1. GaNiTa (F-43m), +2% (001) biaxial strain: optB88-vdW (remark: without LO-TO splitting) top optical phonon 254 cm⁻¹
2. Bi2Cl2STe (P3m1), uniaxial strain ε = +1% along [0001]: PET-MAD-S 1.6+D3(BJ) (machine-learned potential) (remark: without LO-TO splitting) top optical phonon 254 cm⁻¹